r2SCAN meta-GGA run on RuCo4Ni2 (Cm) finished: theoretical bandgap = 0.0 eV
GGA-PBE run on bismuth tellurochloride, sheet finished: theoretical bandgap = 1.9 eV